Simulation summary

Compound & Symmetry & Case & Method & Remark & Result \\
\hline
amorphous silicon nitride with excess silicon and 13 at.% incorporated H (SiN:H, simulated as Si52N56H16) & - & reaction Si-Si + NH3 → Si-NH2 + H-Si of one molecule with one Si-Si bond, at one 2.37 Å bond picked as typical, with the attacked Si bonded to 2 N and 2 Si, and the leaving Si to 1 H, 2 N and 1 Si at angles of 100°, 114° and 119° to the bond, in the product & r2SCAN+rVV10 & the glass is a bond-switching model; other bonds change too & Bader charge of the attacked Si 2.01 e; Bader charge of the leaving Si 2.85 e; Bader charge of the molecule's N -1.76 e; Bader charge of the transferred H -0.68 e \\
reaction ScCp2Cl* → ScCp2* + Cl* on Al/Sc-terminated Al3Sc(111) precovered with 6.9 Cl per nm² & - & 2.03 nm² cell & RPBE//rev-vdW-DF2 & the barrier may be too high, as the path starts above the reactants' lowest state; any barrier to entering the layer is left out & energy of the transition state relative to the gas-phase reactant 2.02 eV \\
an extra La atom in amorphous Si4O5N2 & - & charge +2, Fermi level at mid-gap, mean over cells' lowest sites & r2SCAN & not checked against measurements; a learned potential made the glass; charge or spin leaves the guest in some cells & solution energy (against bulk La) -1.15 eV; solution energy (against a free La atom) -5.08 eV \\
loss of one H atom from adsorbed CH3CH2I to the Ir(111) surface, leaving CH3CHI* and H*, at a CO precoverage of 7.8 per nm² & - & 1.03 nm² cell & RPBE//rev-vdW-DF2 & the layer rearranges into a higher form than its reference, and a lower one may exist; the barrier may be too high, as the path starts above the reactants' lowest state; the reactant is unbound in this method, so this means little & activation barrier from the adsorbed reactant 2.16 eV \\
reactant complex of the gas-phase ligand exchange MoO2(acac)2 + AlCl3 → MoO2(acac)Cl + Al(acac)Cl2 & - & singlet; acac: acetylacetonate & ωB97M-V//ωB97X-D3(BJ) (ωB97X-V for some structures) & not checked against measurements & enthalpy at 298 K relative to the separated reactants -178.0 kJ/mol \\
otherwise hydrogen-saturated 2×1 silicon (001) surface & - & band of the antisymmetric deformation of SiH3 bonded to Ge (4 modes per cell) at the reacting site after the step Si2H6(g) → SiH3* + SiH3* (at the two atoms of one dimer (bare Ge and bare Ge)), 2.4 nm² cell & r2SCAN+rVV10 & not checked against measurements; the product may have lower forms & infrared intensity (per cell, field normal to the surface) 4.6 km/mol \\
MgO & Fm-3m & Fe on Mg's site, charge +2, spin 2, about D4h symmetry, nucleus: Fe with 6 O at 1.90 to 2.09 Å, part of the defect and with the most spin & PBEsol on HSE06 geometries & - & net spin on the atom (in its Voronoi cell) 3.214 electrons \\
wurtzite AlN & P63mc & Sc on Al's site next to Zr on Al's site, charge 0, spin 1/2, about C1 symmetry, nucleus: Sc with 4 N at 2.05 to 2.10 Å, part of the defect, 3.02 Å from the atom with the most spin & HSE06 & transition-metal guests' couplings missed their lab check; the orbital term is left out, and may be large & isotropic ⁴⁵Sc hyperfine coupling a 14.5 MHz; axial ⁴⁵Sc hyperfine coupling b (A∥ = a + 2b) 29.0 MHz \\
amorphous Si2N2O surface carrying 1.7 NH2, 3.4 OH and 3.4 NH per nm², with 3.4 HF per nm² adsorbed & - & 1.18 nm² cell & r2SCAN+rVV10 & a rebuilt layer, which a real surface needn't reach; one patch of a glass that a learned potential made; the starting surface has a lower form & shift of the vacuum level from the unmodified surface (against the potential deep in the slab) -0.20 eV \\
Au & Fm-3m, no. 225 & Au-site La at the (111) ISF & r2SCAN (VASP) & - & relaxation volume (far from the fault) 16.8 Å³ \\
GaN with SiO2 films on its polar faces & - & N atom (bonded to 1 Si at 1.76 Å and 3 Ga at 1.98 to 2.04 Å; bonded to the added Si; 1.4 Å into the GaN from the interface at the Ga face (0001) of GaN) at a Ga dangling bond (backed by three N) with Si in place of the Ga (charge +1; spin moment 1 μB; 0.9 Å into the GaN from the interface at the Ga face (0001) of GaN) in a stack & PBEsol ΔSCF on HSE06 geometries & atoms' shifts narrowly missed their lab check; one small model of the interface & initial-state part of the N 1s shift (relative to the mean line inside the GaN without the defect) 0.49 eV; final-state (screening) part of the N 1s shift (relative to the mean line inside the GaN without the defect) 0.09 eV \\
wurtzite Al0.75Sc0.25N with Ca on 4.17% of the cation sites and Si on 4.17% of the cation sites & - & stress-free, one quasi-random Al32Sc12Si2Ca2N48 cell, lowest unconstrained path found for polarization reversal in 48 formula units & r2SCAN & not checked against measurements & switching barrier 73.1 meV per formula unit \\
BH adsorbate on Rh(100) & - & - & RPBE//rev-vdW-DF2 & the same calculation in rev-vdW-DF2 missed its lab check; some starts fell apart, so it may be short-lived & formation energy (against BH3(g) and H2(g)) -2.07 eV \\
polar orthorhombic (Pca21) Hf0.5Zr0.5O2 with Tb on 6.25% of the cation sites and compensating vacancies on 1.56% of the O sites & - & stress-free, one quasi-random Hf15Zr15Tb2O63 cell & r2SCAN & not checked against measurements & Hill bulk modulus 206 GPa; Hill shear modulus 102 GPa \\
product complex of the gas-phase reaction Ru(cyclo[CHCHCHCHN])(EtCp) + Si(NH2)4 → Ru(cyclo[CHCHCHCHN])(NHSi(NH2)3) + EtCpH & - & singlet; second reactant: a molecular model of an amino group; surface modeled: silicon nitride; EtCpH: 1-ethylcyclopentadiene & ωB97X-D3(BJ) & - & Ru-C distance (bond that the reaction breaks) 2.17 Å; Ru-C Mayer bond order (bond that the reaction breaks) 1.36; H-N distance (bond that the reaction breaks) 2.34 Å; H-N Mayer bond order (bond that the reaction breaks) 0.00; Ru-N distance (bond that the reaction forms) 2.09 Å; Ru-N Mayer bond order (bond that the reaction forms) 0.64 \\
amorphous In-Ga-Zn-O (In:Ga:Zn = 3:2:1) & - & O atom (bonded to 2 In and 2 Zn; to 3 In and 2 Zn without the defect; 2.54 Å from the defect) at an O vacancy holding one H (charge +1; as H on metal; the missing O was bonded to 1 In, 1 Ga and 1 Zn; nearest metals Ga at 1.8 Å, Zn at 1.9 Å, In at 2.3 Å, Ga at 3.2 Å and Ga at 3.5 Å) & r2SCAN & such values missed their lab check; a learned potential made the glass & quadrupole coupling C_Q of ¹⁷O -1.58 MHz; field-gradient asymmetry η 0.72 \\
a-In-Ga-O (cation ratio In:Ga = 1:1) & - & Ga atom (neighbours O at 1.86, 1.94, 1.94, 1.97 and 1.99 Å; nearest metal Ga at 2.97 Å), defect-free, quenched sample 6 & r2SCAN & not checked against measurements; a learned potential made the glass & initial-state Ga 1s binding-energy shift (relative to its element's mean in the defect-free film) 0.14 eV \\
clean Ge(100) surface with the p(2×2) buckled-dimer reconstruction & - & one impact of a neutral 15 eV Ar atom, incident along the normal, aimed at a point 0.1 Å from the middle of the widest gap between the top atoms, on a line that passes 1.88 Å from Ge 1.6 Å below the top and 0.26 Å from Ge 3.0 Å below the top, slab at 0 K, depths below the host's highest atom, negative above it & r2SCAN molecular dynamics & one trajectory, not a mean & distance from the projectile to its nearest atom (at 1.3 fs) 3.92 Å; distance from the projectile to its nearest atom (at 8.9 fs) 3.58 Å; distance from the projectile to its nearest atom (at 16.6 fs) 3.17 Å; distance from the projectile to its nearest atom (at 24.3 fs) 2.69 Å; distance from the projectile to its nearest atom (at 32.4 fs) 2.31 Å; distance from the projectile to its nearest atom (at 41.9 fs) 2.02 Å \\
solid Zn2(C17H32N3)2(Et)2 (C17H32N3 has SMILES CCN(CC)C(=NC1CCCCC1)[N-]C1CCCCC1) & - & molecular crystal, space group P-1 & rev-vdW-DF2 & - & mean Zn-N bond length 2.007 Å; mean Zn-C bond length 1.983 Å; shortest intermolecular H-H contact 2.06 Å; shortest intermolecular C-H contact 2.67 Å; shortest intermolecular C-C contact 3.62 Å \\
monoclinic ZrO2 & P21/c & Mg on Zr's site next to N on O's site, charge 0, spin 1/2, on the O site with 3 Zr at a mean 2.09 Å, about C1 symmetry & HSE06 & - & net spin on all the Mg atoms 0.01 electrons; net spin on all the N atoms 0.71 electrons; net spin on all the O atoms 0.28 electrons; net spin on all the Zr atoms 0.00 electrons \\
Mo(N(CH3)2)4 adsorbed on H-precovered Mo(321) (10.8 H/nm²) & - & 1.67 nm² cell & RPBE//rev-vdW-DF2 & the same calculation in rev-vdW-DF2 missed its lab check on clean surfaces & adsorption energy (negative if bound) 0.42 eV \\
(0001)-oriented β-Si3N4 with 6.0 NH2 and 6.0 NH surface species per nm² & - & band of the antisymmetric N-H stretch of weakly hydrogen-bonded NH2 bonded to Si (2 modes per cell) at the reacting site after the step Ru(dmbd)(CO)3 → Ru(dmbd)(CO)2* + CO (dmbd = 2,3-dimethylbutadiene), 1.5 nm² cell & PBEsol & not checked against measurements; the product may have lower forms & infrared intensity (per cell, field normal to the surface) 31 km/mol \\
cubic Y2O3 & Ia-3 & N on O's site next to a vacancy of Y, charge 0, spin 1, on the Y site with 6 O at a mean 2.28 Å, about C1 symmetry, nucleus: O with 3 Y at 2.13 to 2.24 Å, 3.56 Å from the atom with the most spin & DD-PBE0 on HSE06 geometries & - & isotropic ¹⁷O hyperfine coupling a -0.74 MHz; axial ¹⁷O hyperfine coupling b (A∥ = a + 2b) -0.57 MHz; quadrupole coupling eQVzz/h of ¹⁷O -0.79 MHz; net spin on the atom (in its Voronoi cell) 0.006 electrons \\
amorphous In-Ga-Zn-O (In:Ga:Zn = 1:3:6) & - & O atom (bonded to 2 Ga and 1 Zn; 3.14 Å from the defect) at interstitial H (charge +1; as a hydroxyl; nearest metals Ga at 2.4 Å, Ga at 2.5 Å, Zn at 2.8 Å, In at 3.4 Å and Zn at 3.5 Å) & r2SCAN & not checked against measurements; a learned potential made the glass; without the cell's charged background, about 0.2 eV higher per unit of positive charge; with the core hole its sign may differ & initial-state O 1s binding-energy shift (relative to its element's mean in the defect-free film) 0.03 eV; initial-state O 1s binding-energy shift (relative to the same atom without the defect) 0.20 eV \\
Pt & Fm-3m, no. 225 & kink on the close-packed B-type step (triangular microfacet) on the (111) surface, unreconstructed, from the vicinal (13 15 7) surface with kinks 9.7 Å apart and terraces 8.0 Å wide, for the Pt atom with 8 neighbours within 3.32 Å & PBEsol & - & outward displacement from the bulk site (normal to the vicinal surface) -0.12 Å; mean change in its bond lengths from the bulk -1.3 %; centre of its occupied d states (relative to the Fermi level) -2.72 eV \\
HfO2 & Pca21, no. 29 & W_{Hf}, net spin 1 μB at charge +1 and 2 μB at charge 0 & HSE06 & such energies were too low in their lab check & vertical emission energy if radiative (electron capture at charge +1) 1.70 eV; vertical photoionization energy (electron release from charge 0) 3.60 eV; vertical emission energy if radiative (hole capture at charge 0) 2.49 eV; vertical photoionization energy (hole release from charge +1) 4.39 eV \\
reaction HCl* → Cl* + H* on Ru/Si-terminated CsCl-type RuSi(110) precovered with 8.2 Cl per nm² & - & 0.97 nm² cell & r2SCAN+rVV10//rev-vdW-DF2 & the same calculation in rev-vdW-DF2 missed its lab check on clean surfaces' barriers; the layer has a lower arrangement that the search missed; the surface itself rearranges; the layer rearranges into a higher form than its reference, and a lower one may exist; the search may have missed a lower arrangement of the layer; it binds differently on the clean surface & energy of the transition state less that on the clean surface, both relative to the gas 0.65 eV \\
4H-SiC(000-1), with one F on each top C atom & - & etch step (*Si)3CF + F(g) → (*Si)2CF2 + *Si• (F• breaking the C-Si back bond, from the C side), 0.98 nm² cell & r2SCAN+rVV10 & on the hexagonally stacked one of this polytype's two terraces & zero-point correction to the adsorption energy before reaction 0.01 eV \\
Nb2N & P-31m, no. 162 & vanadium interstitial migration & RPBE on r2SCAN geometries & not checked against measurements & migration barrier (within the (001) plane) 0.40 eV; upper bound on the migration barrier (in all three dimensions) 0.56 eV; solution energy at the highest saddle (against bulk V) 6.04 eV; energy of the true interstitial above the lowest form, where it takes a host atom's site 0.00 eV; migration barrier as a true interstitial, never resting on a host atom's site 0.40 eV \\
amorphous In-Ga-Zn-O (In:Ga:Zn = 5:1:3) & - & O atom (bonded to 1 In and 2 Ga; 2.80 Å from the defect) at interstitial H (charge +1; as a hydroxyl; nearest metals Ga at 2.3 Å, In at 2.5 Å, Ga at 2.8 Å, In at 2.9 Å and Zn at 3.0 Å) & r2SCAN & such values missed their lab check; a learned potential made the glass; includes a lasting rearrangement of the glass & quadrupole coupling C_Q of ¹⁷O 4.33 MHz; field-gradient asymmetry η 0.18 \\
single oxygen vacancy flanked by 2 N that substitute for 2 O, near the interface of amorphous SiO2 on amorphous InGaZnO4 & - & 3.3 Å into the amorphous InGaZnO4 from interface 1 & HSE06 & one site in one model & net spin moment (charge state +5) 1 μB; largest Hirshfeld spin of one atom, on N (charge state +5) 0.48 μB \\
O interstitial in amorphous In-Ga-Zn-O (In:Ga:Zn = 1:1:4) & - & mean over sites & DD-PBE0 & a learned potential made the glass; not checked against measurements; it may sooner change its charge at some sites; a lower hop is often missed & lowest single-hop barrier (charge -2, the spare oxide ion moves on) 0.70 eV \\